Simulation summary

Calculations on the initial uptake of RuO4 after the inhibitor 1,3-dimethylimidazol-2-ylidene (100 Pa; a layer with a one-molecule gap in each cell wherever it stays, which leaves SiO2 with none) on bare Ru(0001) surface relative to amorphous SiO2 with 4.1 OH nm⁻² (p_precursor = 10 Pa) with transition-state theory on r²SCAN+rVV10 (no better than guessing on published processes) (remark: this method missed its lab check on sticking probabilities; first steps on ideal surfaces, not a film's selectivity; one patch of a glass that a learned potential made; the limits are for a further step that takes 1 s or no time; the slab has a lower form; this approach missed its lab check on selectivity; uptake on Ru(0001) may be too high; uptake on SiO2 may be too high) yield a lower estimate of log10 of the relative uptake rate, Ru(0001) vs. SiO2, at T = 150 °C of 11.3, a lower estimate of log10 of the relative uptake rate, Ru(0001) vs. SiO2, at T = 250 °C of 10.0, a lower estimate of log10 of the relative uptake rate, Ru(0001) vs. SiO2, at T = 350 °C of 9.1, an upper bound of log_10(r_Ru(0001)/r_SiO2), r = uptake rate, at 150 °C of 23.4, an upper bound of log_10(r_Ru(0001)/r_SiO2), r = uptake rate, at 250 °C of 22.0 and an upper bound of log_10(r_Ru(0001)/r_SiO2), r = uptake rate, at 350 °C of 21.1.